Task: estimate the r²SCAN+SOC result for CsIn5Bi2 in P3m1 (remark: doubtful: it includes the strain energy of another functional's geometry).
Answer: ΔHf -0.04 eV per atom

Task: estimate the HSE result for Sr2GaGe in Amm2 (remark: doubtful: it includes the strain energy of another functional's geometry).
Answer: ΔHf -0.57 eV per atom

Task: estimate the GGA-PBEsol result for TaNb2N3 in P31m.
Answer: ΔHf -0.88 eV per atom

Task: estimate the rSCAN result for Ca2ZnO3 in Cmc21 (remark: doubtful: it includes the strain energy of another functional's geometry).
Answer: ΔHf -2.62 eV per atom

Q: What does GGA-PBEsol give for Cs2HOCl in P21/m?
A: The ΔHf is -1.62 eV per atom.

Task: estimate the BEEF-vdW result for NiPtPd8Bi2 in C2/m.
Answer: ΔHf -0.15 eV per atom

Q: What does MS-PBEl give for Ga2Al4PNAs4 in Cm (remark: doubtful: it includes the strain energy of another functional's geometry)?
A: The ΔHf is -0.46 eV per atom.

Q: What does r²SCAN+D3(BJ) give for MgNbI4 in R-3m?
A: The ΔHf is -0.93 eV per atom.

Task: estimate the MS0 result for Cd4SSe2Te in Amm2 (remark: doubtful: it includes the strain energy of another functional's geometry).
Answer: ΔHf -0.56 eV per atom

Task: estimate the LDA result for PtCuAl2 in Fm-3m.
Answer: ΔHf -0.66 eV per atom

Q: What does MACE-MPA-0 (machine-learned potential) give for Zr2PdPt3Al2 in P3m1?
A: The ΔHf is -1.08 eV per atom.

Task: estimate the GGA-PBEsol result for TaNiAl in Imma.
Answer: ΔHf -0.46 eV per atom

Q: What does r²SCAN give for CsBa2O6I in R3?
A: The ΔHf is -1.82 eV per atom.

Task: estimate the OFR2 result for RuAuZnSn in F-43m.
Answer: ΔHf 0.12 eV per atom

Task: estimate the LDA result for Ti2VMoN2 in Imm2 (remark: doubtful: it includes the strain energy of another functional's geometry).
Answer: ΔHf -1.23 eV per atom

Task: estimate the GGA-PBEsol result for CsAgI2 in P4/nmm.
Answer: ΔHf -1.04 eV per atom